We ran the study of doping limits (r2SCAN+rVV10, against HSE06's band edges) on Cu2 Se4 Si1 Zn1 [Pmn21] and found that its n-type doping limit (E_CBM − EF) is 1.101 eV and its EF − EV at the p-type doping limit is 0.01 eV.
We ran the study of doping limits (r2SCAN+rVV10, against HSE06's band edges) on As1 Dy1 Te1 [Pnma] and found that its n-type doping limit (E_CBM − EF) is -0.43 eV and its EF − EV at the p-type doping limit is -0.63 eV.
When N3 Sr1 W1 [P1] is calculated with the study of doping limits (r2SCAN, against HSE06's band edges), the n-type doping limit (E_CBM − EF) is -0.45 eV and the EF − EV at the p-type doping limit is 1.53 eV.
When K2MgS2 [Ibam] is calculated with the study of doping limits (r2SCAN, against HSE06's band edges), the n-type doping limit (E_CBM − EF) is -0.05 eV and the EF − EV at the p-type doping limit is 0.21 eV.
We ran the study of doping limits (r2SCAN, against HSE06's band edges) on Cu2 Mg1 Sn1 Te4 [I-42m] and found that its n-type doping limit (E_CBM − EF) is 0.38 eV and its EF − EV at the p-type doping limit is 0.06 eV.
When Bi2TeO6 [Cmce] is calculated with the study of doping limits (r2SCAN, against HSE06's band edges), the n-type doping limit (E_CBM − EF) is 0.21 eV and the EF − EV at the p-type doping limit is 1.39 eV.
We ran the study of doping limits (r2SCAN+rVV10, against HSE06's band edges) on Ag2 Hg1 Se4 Sn1 [Pmn21] and found that its n-type doping limit (E_CBM − EF) is -0.22 eV and its EF − EV at the p-type doping limit is 0.17 eV.
We ran the study of doping limits (r2SCAN, against HSE06's band edges) on Be1 Ga2 Ge1 N4 [I-42m] and found that its n-type doping limit (E_CBM − EF) is 1.25 eV and its EF − EV at the p-type doping limit is 1.74 eV.
When B3 ZnO is calculated with the study of doping limits (r2SCAN, against HSE06's band edges), the n-type doping limit (E_CBM − EF) is -2.05 eV, the EF − EV at the p-type doping limit is -0.01 eV and the min(n-type doping limit below CBM, p-type doping limit above VBM) is -2.05 eV.
We ran the study of doping limits (r2SCAN, against HSE06's band edges) on zinc-blende InP [F-43m] and found that its n-type doping limit (E_CBM − EF) is -0.95 eV and its EF − EV at the p-type doping limit is -0.42 eV.
We ran the study of doping limits (r2SCAN+rVV10, against HSE06's band edges) on Ca2 I1 P1 [R-3m] and found that its n-type doping limit (E_CBM − EF) is -0.65 eV, its EF − EV at the p-type doping limit is 0.39 eV and its larger of the n-type and p-type doping limits is 0.39 eV.
When chalcopyrite BeSiAs2 is calculated with the study of doping limits (r2SCAN, against HSE06's band edges), the n-type doping limit (E_CBM − EF) is 0.172 eV and the EF − EV at the p-type doping limit is -0.37 eV.
We ran the study of doping limits (r2SCAN, against HSE06's band edges) on Al1 Cd1 Sb1 Te1 [R3m] and found that its n-type doping limit (E_CBM − EF) is 0.269 eV and its EF − EV at the p-type doping limit is 0.26 eV.
When Cu3 S2 Se2 Ta1 [Cmm2] is calculated with the study of doping limits (r2SCAN, against HSE06's band edges), the n-type doping limit (E_CBM − EF) is 0.80 eV, the EF − EV at the p-type doping limit is -0.34 eV and the larger of the n-type and p-type doping limits is 0.80 eV.
We ran the study of doping limits (r2SCAN, against HSE06's band edges) on perovskite KZnF3 [Pm-3m] and found that its n-type doping limit (E_CBM − EF) is 0.84 eV and its EF − EV at the p-type doping limit is -0.87 eV.
When Mg2 N2 Sr1 [P-3m1] is calculated with the study of doping limits (r2SCAN, against HSE06's band edges), the n-type doping limit (E_CBM − EF) is 0.214 eV and the EF − EV at the p-type doping limit is 0.43 eV.
When Lu2 O4 Sr1 [Cmcm] is calculated with the study of doping limits (r2SCAN, against HSE06's band edges), the n-type doping limit (E_CBM − EF) is -0.27 eV and the EF − EV at the p-type doping limit is 0.84 eV.
When Li4 N2 Sr1 [I41/amd] is calculated with the study of doping limits (r2SCAN, against HSE06's band edges), the n-type doping limit (E_CBM − EF) is -0.87 eV, the EF − EV at the p-type doping limit is 0.72 eV and the min(n-type doping limit below CBM, p-type doping limit above VBM) is -0.87 eV.
When ZnAl2S4 [Fd-3m] is calculated with the study of doping limits (r2SCAN+rVV10, against HSE06's band edges), the n-type doping limit (E_CBM − EF) is 0.34 eV, the EF − EV at the p-type doping limit is 1.01 eV and the larger of the n-type and p-type doping limits is 1.01 eV.
When Cu4 Se4 Ti1 [I-42m] is calculated with the study of doping limits (r2SCAN+rVV10, against HSE06's band edges), the n-type doping limit (E_CBM − EF) is 0.95 eV and the EF − EV at the p-type doping limit is -0.05 eV.
We ran the study of doping limits (r2SCAN, against HSE06's band edges) on Ba1 Ga2 S6 Si1 [P1] and found that its n-type doping limit (E_CBM − EF) is 1.122 eV and its EF − EV at the p-type doping limit is 1.18 eV.
When In3 La1 S6 [P21/m] is calculated with the study of doping limits (r2SCAN+rVV10, against HSE06's band edges), the n-type doping limit (E_CBM − EF) is -0.02 eV.
When Ag1 Ga1 S4 Zn2 [I-42m] is calculated with the study of doping limits (r2SCAN, against HSE06's band edges), the n-type doping limit (E_CBM − EF) is 0.82 eV and the EF − EV at the p-type doping limit is 0.63 eV.
When Cd2 O7 P2 [C2/c] is calculated with the study of doping limits (r2SCAN, against HSE06's band edges), the n-type doping limit (E_CBM − EF) is 0.27 eV and the EF − EV at the p-type doping limit is 0.82 eV.
When ordered SnTe0.75S0.25 [Pmn21] is calculated with the study of doping limits (r2SCAN, against HSE06's band edges), the n-type doping limit (E_CBM − EF) is 0.37 eV and the EF − EV at the p-type doping limit is -0.65 eV.
We ran the study of doping limits (r2SCAN, against HSE06's band edges) on inverse spinel Zn2SnO4 [Imma] and found that its n-type doping limit (E_CBM − EF) is -0.63 eV and its EF − EV at the p-type doping limit is 1.31 eV.
We ran the study of doping limits (r2SCAN, against HSE06's band edges) on β-AgGaO2 and found that its n-type doping limit (E_CBM − EF) is -0.391 eV.
When H2 Ho1 I1 [R-3m] is calculated with the study of doping limits (r2SCAN+rVV10, against HSE06's band edges), the n-type doping limit (E_CBM − EF) is -0.24 eV, the EF − EV at the p-type doping limit is 0.54 eV and the min(n-type doping limit below CBM, p-type doping limit above VBM) is -0.24 eV.
When kesterite Ag2ZnGeS4 [I-4] is calculated with the study of doping limits (r2SCAN+rVV10, against HSE06's band edges), the n-type doping limit (E_CBM − EF) is 0.64 eV, the EF − EV at the p-type doping limit is 0.26 eV and the min(n-type doping limit below CBM, p-type doping limit above VBM) is 0.26 eV.
When spinel Y2MgTe4 is calculated with the study of doping limits (r2SCAN+rVV10, against HSE06's band edges), the n-type doping limit (E_CBM − EF) is -0.75 eV, the EF − EV at the p-type doping limit is 0.01 eV and the larger of the n-type and p-type doping limits is 0.01 eV.
We ran the study of doping limits (r2SCAN, against HSE06's band edges) on TlZnPO4 [P21] and found that its n-type doping limit (E_CBM − EF) is 1.31 eV.
When Hf1 N2 Zn1 [P3m1] is calculated with the study of doping limits (r2SCAN, against HSE06's band edges), the n-type doping limit (E_CBM − EF) is 1.102 eV and the EF − EV at the p-type doping limit is 1.19 eV.